| Compound | Symmetry | Theory | Formation enthalpy [eV per atom] |
|---|---|---|---|
| Nb₃CrSe₈ | P3̄m1, #164 | r²SCAN+rVV10 | -0.90 |
| NbWCo | Imma | DFT-r2SCAN | 0.06 |
| CuNiCoFeO4 | P21/m | r²SCAN+U | -1.24 |
| PtLaSb | F4̄3m, #216 | DFT-r2SCAN | -1.30 |
| AgMoSi₂ | P4/nmm, #129 | DFT-r2SCAN | -0.32 |
| CuBSeS | Cc, #9 | DFT-r2SCAN | -0.31 |
| In2MoO5 | Cc | r²SCAN+U | -1.91 |
| ZrScSrN₃ | P4/nmm, #129 | DFT-r2SCAN | -1.51 |
| IrMn₂Si | I4̄m2, #119 | DFT-r2SCAN | -0.47 |
| BeB₂C₄ | Cm, #8 | DFT-r2SCAN | -0.01 |
| Ru₃MgSb₃ | P2/m, #10 | r²SCAN+rVV10 | -0.17 |
| Bi₄Pd₃Rh₂ | Pmm2, #25 | r²SCAN+rVV10 | -0.24 |